Simulation summary

An interstitial phosphorus atom in diamond-cubic Ge (defect charge of +1) was studied in r2SCAN, where its dNN(P–Ge) equals 2.21 Å, its P–Ge stretching force constant for the nearest Ge atom equals 13.6 eV/Å², its P–Ge distance (2nd to 3rd nearest Ge atoms) equals 2.34 Å, its bond-stretching force constant between phosphorus and each of its 2nd to 3rd closest germanium atoms equals 7.0 eV/Å², its P–Ge distance (4th to 5th nearest Ge atoms) equals 2.99 Å and its P–Ge stretching force constant for the 4th to 5th nearest Ge atoms equals 1.2 eV/Å².